First-principles data

one N atom on free-standing monolayer h-BN with a four-atom hole (one B and its three neighbours) | r²SCAN+rVV10 (remark: barely checked against measurements) | E(host) + E(free atom) − E(host + atom) at the lowest-energy site 6.48 eV | energy relative to ½ N2, at its deepest site -1.70 eV | energy relative to an adatom on the pristine sheet, at its deepest site -6.30 eV
Cu (space group Fm-3m), Mn-F pair (Mn on Cu's site and F on Cu's site), 108-site supercell, 2.01 Å apart, on lattice sites 2.53 Å apart, sharing 4 host neighbours | RPBE on rescaled r²SCAN geometries (remark: the same calculation in r2SCAN missed its lab check on indium's pairs in Cu and Ag) | pair binding energy (positive when binding is favorable) 0.280 eV
one Cr atom on free-standing pristine monolayer 1H-MoS2, at 2% biaxial tension | r²SCAN+rVV10 (remark: this method missed its lab check) | depth of the deepest binding site below the free-atom energy (positive if bound) 1.51 eV | E_TS (through-sheet penetration, free atom = 0) 0.79 eV | energy at the most stable site relative to bulk Cr 2.24 eV | E_TS for penetration vs. bulk Cr 4.53 eV
molybdenum (space group Im-3m), complex of two ruthenium atoms replacing two molybdenum atoms, 2.95 Å pair in a 108-site cell, parent sites 3.15 Å apart, 4 host atoms common to both first shells | RPBE on rescaled r²SCAN geometries (remark: the same calculation in r2SCAN missed its lab check on indium's pairs in Cu and Ag) | pair binding energy (positive when binding is favorable) 0.073 eV